Computed values

| Crystal | Case | Functional | Remark | ¹¹⁵In NQCC (C_Q) [MHz] |
|---|---|---|---|---|
| a-InGaZnO₄ cooled at a rate of 270 × 10¹² K/s | In atom (bonded to 6 O; 2.97 Å from the defect) at interstitial H (charge +1; as a hydroxyl; nearest metals Ga at 2.6 Å, Zn at 2.7 Å, In at 2.7 Å, In at 3.0 Å and In at 3.0 Å) | HSE06 on r2SCAN geometries | such values missed their lab check, which had only other elements; a learned potential made the glass; includes a lasting rearrangement of the glass | 142 |